DFT results

| Crystal | Symmetry | System | Theory | Density of states within about 0.2 eV of the Fermi energy [states/eV per atom] |
|---|---|---|---|---|
| In₃Mg₂ | R3̄m, no. 166 | - | r2SCAN+rVV10 | 0.364 |
| Zn₃NiRh₂ | P3̄m1, no. 164 | (101̄0) face, d_slab = 7.2 Å | r2SCAN+rVV10 | 0.816 |